DFT results

Calculations on BrCl3Pu (Cmcm) with r2SCAN+rVV10 yield an electron DOS effective mass of 3.9 m_0, a 300 K effective density of conduction-band states N_C of 1.9e+20 cm⁻³, a gap to the next-higher conduction band in the same spin channel of 0.00 eV, a ΔE from CBM to opposite-spin CBM of 1.31 eV, a m_h of 3.4 m_0 and a m*_DOS,h of 4.2 m_0.
With r2SCAN+U, we obtain for Cu2NiO4 (C2/m) an electron DOS effective mass of 4.2 m_0, a 300 K effective density of conduction-band states N_C of 2.2e+20 cm⁻³, a gap to the next-higher conduction band in the same spin channel of 0.01 eV, a m_h of 3.1 m_0, a m*_DOS,h of 4.2 m_0 and a N_V (300 K) of 2.2e+20 cm⁻³.